Calculated properties

- amorphous In-Ga-Zn oxide (In:Ga:Zn = 1:3:6), O atom (bonded to 1 In, 2 Ga and 1 Zn; 2.86 Å from the defect) at an O vacancy holding one H (charge +1; as H on metal; the missing O was bonded to 2 Ga and 1 Zn; nearest metals Ga at 1.8 Å, Ga at 1.8 Å, Zn at 2.6 Å, Zn at 3.2 Å and Ga at 3.4 Å): r2SCAN (remark: such values missed their lab check; a learned potential made the glass; the sign means little, as η is near 1) ¹⁷O NMR quadrupolar coupling parameter C_Q -4.32 MHz, quadrupole asymmetry parameter η 0.90
- V_O carrying 2 extra H atoms near the SiO2 interface with the polar faces of GaN, interface 1 between GaN (Ga face, (0001)) and amorphous SiO2, 0.7 Å into the SiO2: TASK (remark: one site in one model; a metastable level in HSE06; the same calculation in HSE06 missed its lab check) energy of the +2/+1 transition level relative to the valence-band edge of GaN 1.85 eV, energy of the +1/0 transition level relative to the valence-band edge of GaN 0.35 eV
- atomistic model 3 of SiO2 on the basal planes of 4H-SiC, Si atom (bonded to 2 O at 1.64 to 1.67 Å, 1 C at 1.94 Å and 1 Si at 2.50 Å; 1.4 Å from the defect's centre; 1.3 Å into the amorphous SiO2 from the interface at the C face (000-1) of 4H-SiC) at an O vacancy (charge 0; 1.7 Å into the amorphous SiO2 from the interface at the C face (000-1) of 4H-SiC) in a stack: PBEsol ΔSCF on HSE06 geometries (remark: atoms' shifts narrowly missed their lab check; one small model of the interface; the frozen core made Si's shifts 12% too large in test molecules) Si 2p BE shift vs. the same atom without the defect -0.66 eV, initial-state Si 2p binding energy shift relative to the same atom in the defect-free structure -0.19 eV, final-state relaxation contribution to the Si 2p BE shift vs. the same atom with no defect -0.47 eV
- alpha-quartz silicon dioxide in P3221, sodium interstitial defect neighboring a germanium atom occupying a silicon lattice site, charge 0, spin 1/2, about C1 symmetry, nucleus: O with 1 Si at 1.60 Å, 1 Ge at 1.85 Å and 1 Na at 2.19 Å, 1.85 Å from the atom with the most spin: r2SCAN on HSE06 geometries (remark: this charge is never the stable one) C_Q(¹⁷O) -5.85 MHz, net unpaired spin inside the atomic Voronoi polyhedron 0.030 electrons